Q: What does DFT-HSE06 give for the point defect Cu_{Ge} in zinc-blende GeSi in No. 216?
A: The minimum Cu–Si interatomic distance in charge state 0 is 2.27 Å and the Cu off-site displacement, q = 0 is 0.10 Å.